First-principles data

DFT-PBEsol gives the (100) surface plane of CoCu2 [I4/mmm] (4.9 Å thick film) a DOS within ~0.2 eV of EF of 0.772 states/eV per atom, a spin polarization P close to the Fermi level of -52.94 % and a maximum local spin moment of 1.764 μ_B. PET-OMat-S (machine-learned potential) gives a neutral Va_N center in rock-salt NZr [Fm-3m] (32-atom supercell, N-rich conditions) an E_f of 3.33 eV. SevenNet-0 (machine-learned potential) predicts that the (0001) surface plane of CoNi2 [P-3m1] (6.0 Å thick film) has a specific surface energy of 1.60 J m⁻². DFT-PBE gives ordered Ga0.5Al0.5As0.5P0.5 [Cm] (remark: doubtful: it includes the strain energy of another functional's geometry) an enthalpy of formation of -0.46 eV atom⁻¹. DFT-PBEsol predicts that the (110) surface plane of B1 PbS (6.3 Å thick film) has a specific surface energy of 0.65 J m⁻². PBE+D3(BJ) gives an isolated sheet of ordered AlTe0.5Se0.5 [R3m] (2 ML) (remark: doubtful) an electron affinity of 3.68 eV. DFT-PBEsol predicts that the (100) surface of YSc2InN4 [I4/mmm] (11.6 Å film) has an electron affinity of 2.92 eV. WC gives the (100) surface plane of anti-Ruddlesden–Popper As2Ca4O (9.0 Å thick film) (remark: doubtful: it includes the strain energy of another functional's geometry) a specific surface energy of 0.96 J m⁻². PET-MAD-S 1.6 (machine-learned potential) gives PdSSe [P21/c] (remark: doubtful: it relaxed to a cell whose proportions differ from the given one's by over 8%) a bulk modulus K of 31 GPa. DFT (LDA) predicts that the (110) surface plane of CrN2W [I4mm] (3.9 Å thick film) (remark: doubtful) has a WF of 3.93 eV. When bulk CsI (Pm-3m) is measured, the band gap is 6.2 eV. HSE06@PBE predicts that the (110) surface plane of B2 CsI (9.9 Å thick film) has a calculated electronic band gap of 4.15 eV. Experiment gives TiO2 (rutile, P42/mnm) a mean surface energy of 2.2 J/m² (anhydrous surface). MACE-MPA-0 (machine-learned potential) gives the (100) surface of rutile TiO2 [P42/mnm] (11.5 Å film) a specific surface energy of 0.60 J m⁻².